crystal  symmetry  system  theory  closest cadmium–nitrogen distance, charge state +4 [Å]  off-center displacement of Cd (charge state +4) [Å]  closest cadmium–nitrogen distance, charge state +3 [Å]  off-center displacement of Cd (charge state +3) [Å]  closest cadmium–nitrogen distance, charge state +2 [Å]  off-center displacement of Cd (charge state +2) [Å]
Si2CN4  Aea2  Cd(Si) defect  DD-RSH-CAM  2.08  3.38  2.13  1.31  2.12  1.16